Simulation summary

[r²SCAN] Ca1 Cd1 O3 Te1 V1 in P1, no. 1: energy of formation = -2.26 eV/atom
[r²SCAN] hafnium niobium carbide (Hf3NbC4) in R-3m, no. 166: density = 11.56 g/cm³, energy above competing phases = 5 meV/atom, cohesive energy = 7.98 eV/atom, states at Fermi level = 0.23 per eV per atom
[r2SCAN+rVV10] potassium titanium telluride (KTiTe2) in Cm, no. 8, (131) slab: surface energy = 0.37 J/m2
[r2SCAN+rVV10] copper mercury tin selenide (Cu2Hg2SnSe5) in P21212, no. 18: density = 6.89 g/cm³, energy above competing phases = 13 meV/atom, cohesive energy = 2.97 eV/atom, states at Fermi level = 0.01 per eV per atom
[r2SCAN+U] chromium molybdenum oxide (CrMoO5) in P-1, no. 2: net moment = 0.00 μB/atom
[r2SCAN+rVV10] magnesium aluminum selenide (MgAl2Se4) in P-3m1, no. 164: shear modulus = 21 GPa, Young's modulus = 52 GPa
[r²SCAN] B1 N2 Ti4 in Cmcm, no. 63: volume = 11.0 Å³/atom
[r2SCAN+rVV10] Ge2 Se5 Si3 in Pnma, no. 62: net moment = 0.00 μB/atom
[HSE06] Hf2GeN4 in Pmma: volume = 12.2 Å³/atom
[r²SCAN] Ba6Nb3Mo4O21 in R-3: net moment = 0.00 μB/atom
[HSEsol] Cs2 Sb4 Te9 Zn2 in C2/m, no. 12: computed band gap = 0.95 eV
[r2SCAN+rVV10] niobium phosphide (Nb3P4) in Cm, no. 8: volume = 15.9 Å³/atom
[r²SCAN] Cu1 Ga1 S1 Se2 Zn1 in C222, no. 21, (031) slab: surface energy = 0.48 J/m2
[r²SCAN] Zr2Zn2Sn in I41/amd: net moment = 0.00 μB/atom
[HSE06] orthorhombic perovskite GdRuO3 (remark: the magnetic order is undecided): net moment = 0.00 μB/atom
[r2SCAN+rVV10] V2MnBiPo2 in P-3m1: volume = 24.8 Å³/atom